GGA-PBEsol predicts that AgCuSn2 (P-3m1) has a ⟨ρλ⟩ (orientational average) of 10.27 10⁻¹⁶ Ω m², a (ρλ)_ab of 9.042 10⁻¹⁶ Ω m², a product of resistivity and electron mean free path along the c direction of 14.09 10⁻¹⁶ Ω m², a polycrystalline Poisson's ratio ν (Hill average) of 0.337, a polycrystalline longitudinal elastic wave velocity vl of 3.822 km s⁻¹ and a polycrystalline transverse sound velocity of 1.894 km s⁻¹. GGA-PBEsol predicts that Ge2MoTi (P4mm) has a ⟨ρλ⟩ (orientational average) of 11.85 10⁻¹⁶ Ω m², a (ρλ)_ab of 8.992 10⁻¹⁶ Ω m², a product of resistivity and electron mean free path along the c direction of 32.43 10⁻¹⁶ Ω m², a polycrystalline Poisson's ratio ν (Hill average) of 0.268, a polycrystalline longitudinal elastic wave velocity vl of 6.042 km s⁻¹ and a polycrystalline transverse sound velocity of 3.403 km s⁻¹. GGA-PBEsol predicts that ordered Hf0.5Ti0.5N (R3m) has a ⟨ρλ⟩ (orientational average) of 12.84 10⁻¹⁶ Ω m², a (ρλ)_ab of 12.97 10⁻¹⁶ Ω m², a product of resistivity and electron mean free path along the c direction of 12.59 10⁻¹⁶ Ω m², a polycrystalline Poisson's ratio ν (Hill average) of 0.316, a polycrystalline longitudinal elastic wave velocity vl of 6.303 km s⁻¹ and a polycrystalline transverse sound velocity of 3.269 km s⁻¹. GGA-PBEsol gives Mo3Nb (P4/mmm) a ⟨ρλ⟩ (orientational average) of 7.489 10⁻¹⁶ Ω m², a (ρλ)_ab of 7.443 10⁻¹⁶ Ω m², a product of resistivity and electron mean free path along the c direction of 7.583 10⁻¹⁶ Ω m², a polycrystalline Poisson's ratio ν (Hill average) of 0.310, a polycrystalline longitudinal elastic wave velocity vl of 6.361 km s⁻¹ and a polycrystalline transverse sound velocity of 3.335 km s⁻¹. r²SCAN gives CGeMo2 (P-6m2) a ⟨ρλ⟩ (orientational average) of 14.95 10⁻¹⁶ Ω m², a (ρλ)_ab of 19.87 10⁻¹⁶ Ω m², a product of resistivity and electron mean free path along the c direction of 9.998 10⁻¹⁶ Ω m², a polycrystalline Poisson's ratio ν (Hill average) of 0.254, a polycrystalline longitudinal elastic wave velocity vl of 7.182 km s⁻¹ and a polycrystalline transverse sound velocity of 4.126 km s⁻¹. GGA-PBEsol gives Co2MoRu (P4/mmm) (on the lattice of TaRuCo2) a ⟨ρλ⟩ (orientational average) of 8.481 10⁻¹⁶ Ω m², a (ρλ)_ab of 9.757 10⁻¹⁶ Ω m² and a product of resistivity and electron mean free path along the c direction of 6.722 10⁻¹⁶ Ω m². r²SCAN predicts that HfMoN (P3m1) has a ⟨ρλ⟩ (orientational average) of 14.16 10⁻¹⁶ Ω m², a (ρλ)_ab of 14.12 10⁻¹⁶ Ω m², a product of resistivity and electron mean free path along the c direction of 14.24 10⁻¹⁶ Ω m², a polycrystalline Poisson's ratio ν (Hill average) of 0.272, a polycrystalline longitudinal elastic wave velocity vl of 5.906 km s⁻¹ and a polycrystalline transverse sound velocity of 3.306 km s⁻¹. GGA-PBEsol predicts that MoNTa (P3m1) has a ⟨ρλ⟩ (orientational average) of 6.826 10⁻¹⁶ Ω m², a (ρλ)_ab of 7.365 10⁻¹⁶ Ω m², a product of resistivity and electron mean free path along the c direction of 5.955 10⁻¹⁶ Ω m², a polycrystalline Poisson's ratio ν (Hill average) of 0.338, a polycrystalline longitudinal elastic wave velocity vl of 5.747 km s⁻¹ and a polycrystalline transverse sound velocity of 2.844 km s⁻¹. GGA-PBEsol predicts that N2NbTi (P-6m2) has a ⟨ρλ⟩ (orientational average) of 12.22 10⁻¹⁶ Ω m², a (ρλ)_ab of 10.03 10⁻¹⁶ Ω m², a product of resistivity and electron mean free path along the c direction of 21.77 10⁻¹⁶ Ω m², a polycrystalline Poisson's ratio ν (Hill average) of 0.243, a polycrystalline longitudinal elastic wave velocity vl of 8.942 km s⁻¹ and a polycrystalline transverse sound velocity of 5.210 km s⁻¹. GGA-PBEsol predicts that AlNiRhTi (P4mm) has a ⟨ρλ⟩ (orientational average) of 9.648 10⁻¹⁶ Ω m², a (ρλ)_ab of 12.27 10⁻¹⁶ Ω m², a product of resistivity and electron mean free path along the c direction of 6.757 10⁻¹⁶ Ω m², a polycrystalline Poisson's ratio ν (Hill average) of 0.349, a polycrystalline longitudinal elastic wave velocity vl of 6.053 km s⁻¹ and a polycrystalline transverse sound velocity of 2.914 km s⁻¹. GGA-PBEsol predicts that CMoW (R3m) has a ⟨ρλ⟩ (orientational average) of 8.293 10⁻¹⁶ Ω m², a (ρλ)_ab of 7.287 10⁻¹⁶ Ω m², a product of resistivity and electron mean free path along the c direction of 11.46 10⁻¹⁶ Ω m², a polycrystalline Poisson's ratio ν (Hill average) of 0.306, a polycrystalline longitudinal elastic wave velocity vl of 6.195 km s⁻¹ and a polycrystalline transverse sound velocity of 3.274 km s⁻¹. GGA-PBEsol gives CHfPTi (P3m1) a ⟨ρλ⟩ (orientational average) of 12.65 10⁻¹⁶ Ω m², a (ρλ)_ab of 11.38 10⁻¹⁶ Ω m², a product of resistivity and electron mean free path along the c direction of 16.30 10⁻¹⁶ Ω m², a polycrystalline Poisson's ratio ν (Hill average) of 0.346, a polycrystalline longitudinal elastic wave velocity vl of 5.697 km s⁻¹ and a polycrystalline transverse sound velocity of 2.762 km s⁻¹.